Calculated properties

- γ-GaSe (R3m, no. 160), +2.4% uniaxial strain along [1-100], other dimensions held: rev-vdW-DF2 E_strain 3.585 meV/atom, σ (uniaxial, tension positive) 2.050 GPa
- CdLiLaAs₂ (P3m1, no. 156), -1.5% biaxial strain in the (0001) plane: PET-OMAD-S (machine-learned potential) E_strain 3.749 meV/atom, mean in-plane stress σ∥ (positive = tensile) -1.677 GPa
- Ni₄PdTi (F4̄3m, no. 216), +2.4% uniaxial strain along [001]: EAM (force field) E_strain 3.205 meV/atom, σ (uniaxial, tension positive) 3.297 GPa
- VMgO₃ (Cmcm, no. 63), +2.4% biaxial strain in the (100) plane, other dimensions held: MACE-MPA-0 (machine-learned potential) E_strain 12.79 meV/atom, mean in-plane stress σ∥ (positive = tensile) 5.590 GPa
- Mg₂HgS₂Te (P3m1, no. 156), +1% uniaxial strain along [0001], other dimensions held: vdW-DF3-opt1 E_strain 0.486 meV/atom, σ (uniaxial, tension positive) 0.760 GPa
- Al₄Ni₂CoFeIr₄Zr₄ (I4̄2m, no. 121), +1.5% biaxial strain in the (001) plane: SevenNet-l3i5 (machine-learned potential) E_strain 0.755 meV/atom, mean in-plane stress σ∥ (positive = tensile) 0.388 GPa
- In3S4 (Cmmm), -1% uniaxial strain along [010]: BEEF-vdW (remark: doubtful) E_strain 0.584 meV/atom
- CdCN₂ (R3̄m, no. 166), +3.6% shear strain between [11-20] and [0001]: DFT (PBEsol) E_strain 0.632 meV/atom, shear stress τ 0.434 GPa
- SnAg₃ (P6₃/mmc, no. 194), -1.6% biaxial strain in the (10-10) plane: DFT (PBEsol) E_strain 3.594 meV/atom, mean in-plane stress σ∥ (positive = tensile) -2.125 GPa
- Ga₄In₃BSb₈ (P3m1, no. 156), +1.2% uniaxial strain along [11-20]: DFT (PBEsol) E_strain 0.758 meV/atom, σ (uniaxial, tension positive) 0.780 GPa
- B20 MnSi, +0.5% uniaxial strain along [001]: MACE-MPA-0 (machine-learned potential) E_strain 0.278 meV/atom, σ (uniaxial, tension positive) 1.510 GPa
- SnZnSb₂ (I4̄2d, no. 122), -1.5% uniaxial strain along [100]: BEEF-vdW E_strain 0.862 meV/atom, σ (uniaxial, tension positive) -0.540 GPa
- Zn2HgTe3 (P1), -1.2% uniaxial strain along [001]: DFT (PBEsol) E_strain 0.706 meV/atom, σ (uniaxial, tension positive) -0.705 GPa
- NbTaN₂ (Imm2, no. 44), +2.4% biaxial strain in the (001) plane: PET-MAD-S 1.6 (machine-learned potential) E_strain 23.78 meV/atom, mean in-plane stress σ∥ (positive = tensile) 14.30 GPa
- Zr₃Sr₄O₁₀ (I4/mmm, no. 139), +1% uniaxial strain along [110]: DFT (PBEsol) E_strain 0.787 meV/atom, σ (uniaxial, tension positive) 1.871 GPa
- Mg2HgZnS4 (Cm), +3% biaxial strain in the (010) plane: PBEsol+D3(BJ) E_strain 11.57 meV/atom, mean in-plane stress σ∥ (positive = tensile) 2.897 GPa
- GeBi₂Te₄ (R3̄m, no. 166), -3.6% uniaxial strain along [11-20]: GFN1-xTB (tight binding) E_strain 4.514 meV/atom, σ (uniaxial, tension positive) -1.513 GPa
- CdHgOTe (P-4), +0.75% biaxial strain in the (001) plane: DFT (PBEsol) E_strain 0.215 meV/atom, mean in-plane stress σ∥ (positive = tensile) 0.206 GPa
- chalcopyrite AlAgTe₂, +3% biaxial strain in the (100) plane, other dimensions held: PET-MAD-S 1.6+D3(BJ) (machine-learned potential) E_strain 16.02 meV/atom, mean in-plane stress σ∥ (positive = tensile) 2.691 GPa
- IrCr₈ (I4/mmm, no. 139), -3% uniaxial strain along [001]: r2SCAN meta-GGA (remark: doubtful) E_strain 15.64 meV/atom
- Zn₂MgO₃ (I4̄m2, no. 119), +2% biaxial strain in the (110) plane: rigid-ion Morse (force field) E_strain 1.855 meV/atom, mean in-plane stress σ∥ (positive = tensile) 1.188 GPa
- L12 Pd₃Ti, +2.4% biaxial strain in the (111) plane, other dimensions held: r2SCAN meta-GGA E_strain 23.09 meV/atom, mean in-plane stress σ∥ (positive = tensile) 9.747 GPa
- CoSn4 (P4/nbm), +1% biaxial strain in the (001) plane, other dimensions held: PET-MAD-S 1.6 (machine-learned potential) E_strain 2.544 meV/atom, mean in-plane stress σ∥ (positive = tensile) 1.755 GPa
- Nb₅Ba₂O₉ (P4/mmm, no. 123), +1% biaxial strain in the (001) plane: PET-OMat-S (machine-learned potential) E_strain 3.063 meV/atom, mean in-plane stress σ∥ (positive = tensile) 3.478 GPa